HfLi3AuHg (P3m1) by r²SCAN (remark: doubtful: the cell and its end members may not have kept one structure) => excess enthalpy over a mechanical mixture of C2/m HfAu4Hg and C2/m HfLi4Hg -264.2 meV per atom
HfLi2Au2Hg (Cm) by HSE (remark: doubtful: the cell and its end members may not have kept one structure) => excess enthalpy over a mechanical mixture of C2/m HfAu4Hg and C2/m HfLi4Hg -218.6 meV per atom
HfLiAu3Hg (Cm) by HISS (remark: doubtful: the cell and its end members may not have kept one structure) => excess enthalpy over a mechanical mixture of C2/m HfAu4Hg and C2/m HfLi4Hg -137.3 meV per atom